First-principles data

Within r2SCAN-D4//PBE0-D3(BJ), the gas-phase reaction Ru(acac)2 → Ru(acac) + acac (acac: acetylacetonato) (remark: not checked against measurements; a ground state's spin is unsure) is found to have a bond dissociation enthalpy at 298 K of 461.9 kJ/mol.
the gas-phase reaction GeCl3(dmp) → GeCl3 + dmp (dmp: 3-dimethylaminopropyl) was studied in r2SCAN-D4//PBE0-D3(BJ) (remark: not checked against measurements), where its bond dissociation enthalpy at 298 K equals 299.5 kJ/mol.
Within ωB97M(2)//PBE0-D3(BJ), the gas-phase reaction AlH2(hmds) → AlH2 + hmds (hmds: bis(trimethylsilyl)amido) (remark: not checked against measurements) is found to have a bond dissociation enthalpy at 298 K of 473.8 kJ/mol.
the gas-phase reaction Pt(CO)3(NMe3) → Pt(CO)3 + NMe3 was studied in r2SCAN-D4//PBE0-D3(BJ) (remark: not checked against measurements), where its bond dissociation enthalpy at 298 K equals 38.1 kJ/mol.
Within ωB97M-V//PBE0-D3(BJ), the gas-phase reaction ZnF → Zn + F is found to have a bond dissociation enthalpy at 298 K of 283.9 kJ/mol, a Gibbs energy of reaction at 298 K and 1 bar of 258 kJ/mol, a Gibbs energy of reaction at 500 K and 1 bar of 240 kJ/mol and a Gibbs energy of reaction at 700 K and 1 bar of 221 kJ/mol.
the gas-phase reaction InCl2(NSi2H6) → InCl2 + NSi2H6 (NSi2H6: disilylamido) was studied in ωB97M(2)//PBE0-D3(BJ) (remark: not checked against measurements), where its bond dissociation enthalpy at 298 K equals 325.4 kJ/mol.
the gas-phase reaction TaCl5(OH2) → TaCl5 + H2O was studied in ωB97M(2)//PBE0-D3(BJ) (remark: not checked against measurements), where its bond dissociation enthalpy at 298 K equals 72.4 kJ/mol.
the gas-phase reaction PtCl2(tmeda) → PtCl(tmeda) + Cl (tmeda: tetramethylethylenediamine) was studied in PBE0-D3(BJ) (remark: not checked against measurements), where its bond dissociation enthalpy at 298 K equals 391.0 kJ/mol and its reaction entropy at 298 K and 1 bar equals 160 J/(mol K).
the gas-phase reaction Rh(C5Me5)(cod) → Rh(C5Me5) + cod (cod: 1,5-cyclooctadiene) was studied in ωB97M-V//PBE0-D3(BJ) (remark: not checked against measurements), where its bond dissociation enthalpy at 298 K equals 356.6 kJ/mol, its Gibbs energy of reaction at 298 K and 1 bar equals 292 kJ/mol, its Gibbs energy of reaction at 500 K and 1 bar equals 246 kJ/mol and its Gibbs energy of reaction at 700 K and 1 bar equals 202 kJ/mol.
the gas-phase reaction SnF4(OH2) → SnF4 + H2O was studied in PBE0-D3(BJ) (remark: not checked against measurements), where its bond dissociation enthalpy at 298 K equals 66.9 kJ/mol and its reaction entropy at 298 K and 1 bar equals 124 J/(mol K).
Within r2SCAN-D4//PBE0-D3(BJ), the gas-phase reaction WBr3 → WBr2 + Br (remark: a ground state's spin is unsure) is found to have a bond dissociation enthalpy at 298 K of 370.9 kJ/mol.
the gas-phase reaction CrBr4 → CrBr3 + Br was studied in PBE0-D3(BJ), where its bond dissociation enthalpy at 298 K equals 178.1 kJ/mol and its reaction entropy at 298 K and 1 bar equals 149 J/(mol K).
Within r2SCAN-D4//PBE0-D3(BJ), the gas-phase reaction HfCl4(py) → HfCl4 + pyridine (py: pyridine) (remark: not checked against measurements) is found to have a bond dissociation enthalpy at 298 K of 90.7 kJ/mol.
the gas-phase reaction FeCpEt(CO)2 → FeCpEt(CO) + CO was studied in PBE0-D3(BJ) (remark: this method missed its lab check; a ground state's spin is unsure), where its bond dissociation enthalpy at 298 K equals 137.5 kJ/mol and its reaction entropy at 298 K and 1 bar equals 148 J/(mol K).
the gas-phase reaction Be(OEt)2 → Be(OEt) + OEt was studied in CCSD(T)//PBE0-D3(BJ) (remark: not checked against measurements), where its bond dissociation enthalpy at 298 K equals 516.9 kJ/mol.
the gas-phase reaction Ta(tBu)F4 → TaF4 + tBu was studied in CCSD(T)//PBE0-D3(BJ), where its bond dissociation enthalpy at 298 K equals 259.8 kJ/mol.
the gas-phase reaction Al(SMe)3 → Al(SMe)2 + SMe was studied in PBE0-D3(BJ) (remark: not checked against measurements), where its bond dissociation enthalpy at 298 K equals 354.2 kJ/mol and its reaction entropy at 298 K and 1 bar equals 181 J/(mol K).
the gas-phase reaction VI3 → VI2 + I was studied in PBE0-D3(BJ), where its bond dissociation enthalpy at 298 K equals 200.4 kJ/mol and its reaction entropy at 298 K and 1 bar equals 117 J/(mol K).
the gas-phase reaction Co(MeCp)(cod) → Co(cod) + MeCp (cod: 1,5-cyclooctadiene) was studied in PBE0-D3(BJ) (remark: not checked against measurements), where its bond dissociation enthalpy at 298 K equals 358.8 kJ/mol and its reaction entropy at 298 K and 1 bar equals 222 J/(mol K).
Within r2SCAN-D4//PBE0-D3(BJ), the gas-phase reaction Ti(OMe)4 → Ti(OMe)3 + OMe (remark: not checked against measurements) is found to have a bond dissociation enthalpy at 298 K of 392.0 kJ/mol.
the gas-phase reaction Ag(hfac)(N2) → Ag(hfac) + N2 (hfac: hexafluoroacetylacetonato) was studied in PBE0-D3(BJ) (remark: not checked against measurements), where its bond dissociation enthalpy at 298 K equals 41.4 kJ/mol and its reaction entropy at 298 K and 1 bar equals 126 J/(mol K).
Within r2SCAN-D4//PBE0-D3(BJ), the gas-phase reaction Si(OMe)3(OiPr) → Si(OMe)3 + OiPr (remark: not checked against measurements) is found to have a bond dissociation enthalpy at 298 K of 491.2 kJ/mol.
Within ωB97M-V//PBE0-D3(BJ), the gas-phase reaction Zn(triaz)2 → Zn(triaz) + triaz (triaz: 1,3-diisopropyltriazenido) (remark: not checked against measurements) is found to have a bond dissociation enthalpy at 298 K of 365.2 kJ/mol, a Gibbs energy of reaction at 298 K and 1 bar of 299 kJ/mol, a Gibbs energy of reaction at 500 K and 1 bar of 251 kJ/mol and a Gibbs energy of reaction at 700 K and 1 bar of 203 kJ/mol.
the gas-phase reaction HfCl4(NMe3) → HfCl4 + NMe3 was studied in ωB97M(2)//PBE0-D3(BJ) (remark: not checked against measurements), where its bond dissociation enthalpy at 298 K equals 107.5 kJ/mol.
the gas-phase reaction TiCp2Br2 → TiCp2Br + Br was studied in ωB97M-V//PBE0-D3(BJ) (remark: unsure, as CCSD(T) disagrees), where its bond dissociation enthalpy at 298 K equals 214.6 kJ/mol, its Gibbs energy of reaction at 298 K and 1 bar equals 170 kJ/mol, its Gibbs energy of reaction at 500 K and 1 bar equals 140 kJ/mol and its Gibbs energy of reaction at 700 K and 1 bar equals 109 kJ/mol.
Within r2SCAN-D4//PBE0-D3(BJ), the gas-phase reaction SeH(NHtBu) → SeH + NHtBu (remark: not checked against measurements) is found to have a bond dissociation enthalpy at 298 K of 205.2 kJ/mol.
the gas-phase reaction VOI3 → VOI2 + I was studied in ωB97M-V//PBE0-D3(BJ) (remark: unsure, as CCSD(T) disagrees), where its bond dissociation enthalpy at 298 K equals 146.4 kJ/mol, its Gibbs energy of reaction at 298 K and 1 bar equals 102 kJ/mol, its Gibbs energy of reaction at 500 K and 1 bar equals 71 kJ/mol and its Gibbs energy of reaction at 700 K and 1 bar equals 41 kJ/mol.
the gas-phase reaction AlCl2(dmae) → AlCl2 + dmae (dmae: 2-dimethylaminoethoxo) was studied in CCSD(T)//PBE0-D3(BJ) (remark: not checked against measurements), where its bond dissociation enthalpy at 298 K equals 613.6 kJ/mol.
Within r2SCAN-D4//PBE0-D3(BJ), the gas-phase reaction SeMe(iPr) → SeMe + iPr is found to have a bond dissociation enthalpy at 298 K of 226.6 kJ/mol.
Within ωB97M(2)//PBE0-D3(BJ), the gas-phase reaction AlMe2(OiPr) → AlMe(OiPr) + Me (remark: not checked against measurements) is found to have a bond dissociation enthalpy at 298 K of 350.9 kJ/mol.
the gas-phase reaction TiCl3(NC4H8) → TiCl3 + NC4H8 (NC4H8: pyrrolidino) was studied in CCSD(T)//PBE0-D3(BJ) (remark: not checked against measurements), where its bond dissociation enthalpy at 298 K equals 321.1 kJ/mol.
the gas-phase reaction TaI → Ta + I was studied in r2SCAN-D4//PBE0-D3(BJ) (remark: spin-orbit coupling is treated only roughly; a ground state's spin is unsure), where its bond dissociation enthalpy at 298 K equals 286.6 kJ/mol.